{"formula": "H4KN2Na", "sg": "#6", "case": "at 1.5 GPa", "xc": "DFT-PBE", "electron effective mass [m₀]": 0.43}
{"formula": "SrBiO2Cl", "sg": "Cmcm", "xc": "PET-MAD-S 1.6 (machine-learned potential)", "remark": "without LO-TO splitting", "maximum zone-center phonon frequency (no LO-TO splitting) [cm^-1]": 571}
{"formula": "AgAlMo2O8", "sg": "#3", "xc": "MACE-MPA-0 (machine-learned potential)", "volume per atom [Å³ per atom]": 11.7}
{"formula": "NbO6Pb2Zr", "sg": "#123", "xc": "DFT-PBE", "near-Fermi-level density of states (DOS, window half-width ≈ 0.2 eV) [states/eV per atom]": 0.363}